Calculated properties

Y2Zn6Sn [P-3m1] by PBEsol -> lowest optical-branch frequency at the BZ center (negative for an imaginary mode) 84.29 1/cm, phonon-limited basal-plane resistivity at 300 K 35.00 μΩ·cm, c-axis ρe-ph at 300 K 36.41 μΩ·cm, λep 0.632, conduction-electron mean free path at 300 K 3.834 nm